Simulation summary

Cd3ZnSeTe3 (R3m) by DFT-PBEsol -> hole mass (harmonic mean over directions) 0.141 m_e, shear modulus (Hill average) 15.99 GPa, Young's modulus (Hill average) 42.92 GPa, elastic constant C11 69.69 GPa, elastic constant C12 33.26 GPa
MgHgSi2As4 (I-4) by WC -> hole mass (harmonic mean over directions) 0.152 m_e